DFT results

compound, symmetry, expt., functional, result
orthorhombic In₄AuSbAs₄, Imm2, -, MACE-MPA-0 (machine-learned potential), Voigt–Reuss–Hill shear modulus 18.52 GPa; E_Hill 49.70 GPa; highest zone-center phonon frequency of the computed cell 208.4 cm⁻¹; enthalpy of mixing ΔH_mix from the Imm2 end members In₄AuSb₅ and In₄AuAs₅ -24.02 meV per atom; Poisson's ratio from the Hill-averaged bulk and shear moduli 0.342; polycrystalline P-wave velocity 3.590 km/s
tetragonal HfZr₄, I4/m, -, PET-OMat-S (machine-learned potential), Voigt–Reuss–Hill shear modulus 30.28 GPa; E_Hill 81.24 GPa; c11 118.0 GPa; c12 65.93 GPa; c13 72.35 GPa; c33 111.0 GPa
trigonal SrMgCd₂Zn₂, P-3m1, -, PET-OMAD-S (machine-learned potential), Voigt–Reuss–Hill shear modulus 25.54 GPa; E_Hill 64.26 GPa; c11 95.91 GPa; c12 40.42 GPa; c13 20.05 GPa; c33 61.95 GPa
wurtzite BeO, P63mc, "shear modulus = 165.33 GPa (wurtzite, 298 K, Hill average of single-crystal elastic constants, ultrasonic pulse), Young's modulus = 380 GPa (reference value at or below room temperature), C11 = 470 GPa (bromellite), C12 = 126.5 GPa (wurtzite, single crystal, 298 K, adiabatic), C13 = 88.5 GPa (wurtzite, 298 K, ultrasonic), C33 = 494 GPa (bromellite, 298 K)", PET-OMAD-S (machine-learned potential), Voigt–Reuss–Hill shear modulus 143.3 GPa; E_Hill 350.1 GPa; c11 413.6 GPa; c12 125.4 GPa; c13 82.53 GPa; c33 476.7 GPa
SnSi7, Pmm2, -, PET-OMAD-S (machine-learned potential), Voigt–Reuss–Hill shear modulus 41.51 GPa; E_Hill 106.0 GPa; Poisson's ratio from the Hill-averaged bulk and shear moduli 0.277; H_V (empirical estimate) 6.268 GPa; polycrystalline P-wave velocity 6.648 km/s; transverse acoustic velocity v_T in polycrystalline form 3.695 km/s
Bi3O4Br, P4/mmm, -, PBEsol, Voigt–Reuss–Hill shear modulus 34.89 GPa; E_Hill 89.29 GPa; c11 148.2 GPa; c12 83.56 GPa; c13 32.69 GPa
tetragonal Cs₂HfCl₄Br₂, I4/mmm, -, PBEsol, Voigt–Reuss–Hill shear modulus 6.00 GPa; E_Hill 15.21 GPa; c11 20.29 GPa; c12 5.50 GPa; c13 7.61 GPa; c33 15.86 GPa
monoclinic Cs₃RbHFBr₂, Pm, -, PBEsol, Voigt–Reuss–Hill shear modulus 4.57 GPa; E_Hill 12.26 GPa; highest zone-center phonon frequency of the computed cell 552.6 cm⁻¹; enthalpy of mixing ΔH_mix from the P2/m end members Rb₄HFBr₂ and Cs₄HFBr₂ 5.033 meV per atom; Poisson's ratio from the Hill-averaged bulk and shear moduli 0.341; polycrystalline P-wave velocity 2.202 km/s
Sb2Se3S, Cm, -, rVV10, Voigt–Reuss–Hill shear modulus 10.63 GPa; E_Hill 28.08 GPa; highest zone-center phonon frequency of the computed cell 295.7 cm⁻¹; enthalpy of mixing ΔH_mix from the C2/m end members SbSe₂ and SbS₂ -6.667 meV per atom; Poisson's ratio from the Hill-averaged bulk and shear moduli 0.321
V3IrPt2, C2/m, -, PET-OMat-S (machine-learned potential), Voigt–Reuss–Hill shear modulus 126.1 GPa; E_Hill 322.2 GPa; Poisson's ratio from the Hill-averaged bulk and shear moduli 0.278; polycrystalline P-wave velocity 5.334 km/s; transverse acoustic velocity v_T in polycrystalline form 2.960 km/s; Debye temperature (elastic) 406.0 K
rhombohedral PbB₂HfS₆, R-3, -, MACE-MPA-0 (machine-learned potential), Voigt–Reuss–Hill shear modulus 22.50 GPa; E_Hill 59.52 GPa; c11 104.6 GPa; c12 46.50 GPa; c13 37.79 GPa; c33 66.08 GPa
rhombohedral CdSnCl₆, R-3, -, LDA, Voigt–Reuss–Hill shear modulus 18.05 GPa; E_Hill 46.89 GPa; c11 60.19 GPa; c12 25.03 GPa; c13 28.60 GPa
monoclinic PtS₂Cl₂, C2/m, -, vdW-DF-cx, Voigt–Reuss–Hill shear modulus 24.02 GPa; E_Hill 59.44 GPa; Poisson's ratio from the Hill-averaged bulk and shear moduli 0.237
BaLa2SnO6, R3, -, PBEsol, Voigt–Reuss–Hill shear modulus 34.34 GPa; E_Hill 92.50 GPa; c11 190.6 GPa; c12 114.2 GPa; c13 70.60 GPa
B2PSb, I-42d, -, PET-OMAD-S (machine-learned potential), Voigt–Reuss–Hill shear modulus 93.84 GPa; E_Hill 228.5 GPa; c11 241.4 GPa; c12 76.69 GPa; c13 90.07 GPa; c33 216.5 GPa
MgIn2GeO6, R3, -, SevenNet-0+D3(BJ) (machine-learned potential), Voigt–Reuss–Hill shear modulus 68.01 GPa; E_Hill 176.5 GPa; c11 275.9 GPa; c12 130.0 GPa; c13 84.09 GPa; c33 194.0 GPa
monoclinic In₃Ga₂As₄P, Cm, -, PBEsol, Voigt–Reuss–Hill shear modulus 32.91 GPa; E_Hill 83.93 GPa; highest zone-center phonon frequency of the computed cell 318.4 cm⁻¹; enthalpy of mixing ΔH_mix from the Imm2 end members Ga₅As₄P and In₅As₄P 16.94 meV per atom; Poisson's ratio from the Hill-averaged bulk and shear moduli 0.275; H_V (empirical estimate) 4.969 GPa
orthorhombic Cu₂GeSe₃, Cmc2₁, "Cu2GeSe3 (Imm2): transverse speed of sound = 2.41 km/s (298 K, ultrasonic); Cu2GeSe3 (high-temperature cubic, F-43m): longitudinal speed of sound = 4.02 km/s (polycrystal, ultrasonic)", PBEsol, Voigt–Reuss–Hill shear modulus 27.75 GPa; E_Hill 73.54 GPa; ΔE (vs. Imm2 phase) 14.77 meV per atom; Poisson's ratio from the Hill-averaged bulk and shear moduli 0.325; polycrystalline P-wave velocity 4.326 km/s; transverse acoustic velocity v_T in polycrystalline form 2.203 km/s
monoclinic Ba₂SrIn₂AsP₃, Cm, -, PET-MAD-S 1.6 (machine-learned potential), Voigt–Reuss–Hill shear modulus 23.60 GPa; E_Hill 59.60 GPa; highest zone-center phonon frequency of the computed cell 301.9 cm⁻¹; enthalpy of mixing ΔH_mix from the C2/m end members Ba₂SrIn₂As₄ and Ba₂SrIn₂P₄ 4.849 meV per atom; Poisson's ratio from the Hill-averaged bulk and shear moduli 0.263; polycrystalline P-wave velocity 3.878 km/s
orthorhombic Cd₂ZnS₂Te, Imm2, -, PET-OMAD-S (machine-learned potential), Voigt–Reuss–Hill shear modulus 18.85 GPa; E_Hill 50.85 GPa; Poisson's ratio from the Hill-averaged bulk and shear moduli 0.349; polycrystalline P-wave velocity 3.952 km/s; transverse acoustic velocity v_T in polycrystalline form 1.905 km/s; Debye temperature (elastic) 216.1 K
inverse Heusler Mn₂FeGa, F-43m, -, PET-OMat-S (machine-learned potential), Voigt–Reuss–Hill shear modulus 76.09 GPa; E_Hill 199.4 GPa; c11 224.0 GPa; c12 150.8 GPa; c44 123.7 GPa; Poisson's ratio from the Hill-averaged bulk and shear moduli 0.310
tetragonal W₃TiSi₈, P4/mmm, -, PET-OMAD-S (machine-learned potential), Voigt–Reuss–Hill shear modulus 143.3 GPa; E_Hill 343.5 GPa; c11 321.6 GPa; c12 135.0 GPa; c13 98.15 GPa; c33 408.7 GPa
rhombohedral Mg₂NiCu₃, R-3m, -, PET-OMat-S (machine-learned potential), Voigt–Reuss–Hill shear modulus 44.77 GPa; E_Hill 116.9 GPa; c11 165.7 GPa; c12 71.01 GPa; c13 63.79 GPa; c33 172.5 GPa
tetragonal InAlGa₂Sb₄, I-4, -, PET-OMAD-S+D3(BJ) (machine-learned potential), Voigt–Reuss–Hill shear modulus 24.96 GPa; E_Hill 64.44 GPa; highest zone-center phonon frequency of the computed cell 309.6 cm⁻¹; enthalpy of mixing ΔH_mix from the I-42m end members InAl₃Sb₄ and InGa₃Sb₄ 1.292 meV per atom; Poisson's ratio from the Hill-averaged bulk and shear moduli 0.291; H_V (empirical estimate) 3.768 GPa
rhombohedral In₅AlP₆, R3, -, SevenNet-0 (machine-learned potential), Voigt–Reuss–Hill shear modulus 28.16 GPa; E_Hill 72.72 GPa; c11 97.72 GPa; c12 41.09 GPa; c13 36.96 GPa; c33 97.09 GPa
tetragonal CaAlLaAg, P4mm, -, HSE06, Voigt–Reuss–Hill shear modulus 23.59 GPa; E_Hill 59.71 GPa; c11 64.14 GPa; c12 26.78 GPa; c13 35.15 GPa; c33 59.32 GPa
cubic Sr₄Ag, Pm-3m, -, PET-OMat-S (machine-learned potential), Voigt–Reuss–Hill shear modulus 9.10 GPa; E_Hill 23.00 GPa; c11 29.68 GPa; c12 9.45 GPa; c44 8.49 GPa; Poisson's ratio from the Hill-averaged bulk and shear moduli 0.263
Rh7Pt, Fm-3m, -, PET-OMAD-S (machine-learned potential), Voigt–Reuss–Hill shear modulus 170.1 GPa; E_Hill 425.0 GPa; c11 465.9 GPa; c12 191.1 GPa; c44 196.2 GPa; Poisson's ratio from the Hill-averaged bulk and shear moduli 0.249
cubic RhAl₃, Pm-3m, -, PET-OMat-S (machine-learned potential), Voigt–Reuss–Hill shear modulus 50.79 GPa; E_Hill 135.8 GPa; c11 208.2 GPa; c12 103.8 GPa; c44 49.86 GPa; Poisson's ratio from the Hill-averaged bulk and shear moduli 0.337
monoclinic Cd₃In₂GaP₃Se₃, Cm, -, PET-OMAD-S (machine-learned potential), Voigt–Reuss–Hill shear modulus 24.71 GPa; E_Hill 65.09 GPa; highest zone-center phonon frequency of the computed cell 340.2 cm⁻¹; enthalpy of mixing ΔH_mix from the R3m end members CdInPSe and CdGaPSe -2.710 meV per atom; Poisson's ratio from the Hill-averaged bulk and shear moduli 0.317; polycrystalline P-wave velocity 4.202 km/s
orthorhombic TiVW₂N₂, Imm2, -, PET-OMAD-S (machine-learned potential), Voigt–Reuss–Hill shear modulus 118.4 GPa; E_Hill 309.0 GPa; Poisson's ratio from the Hill-averaged bulk and shear moduli 0.304; polycrystalline P-wave velocity 5.925 km/s; transverse acoustic velocity v_T in polycrystalline form 3.143 km/s; Debye temperature (elastic) 464.4 K
orthorhombic Ga₃NPAs, Imm2, -, PET-OMAD-S (machine-learned potential), Voigt–Reuss–Hill shear modulus 47.86 GPa; E_Hill 122.8 GPa; Poisson's ratio from the Hill-averaged bulk and shear moduli 0.283; H_V (empirical estimate) 7.227 GPa; polycrystalline P-wave velocity 5.521 km/s; transverse acoustic velocity v_T in polycrystalline form 3.037 km/s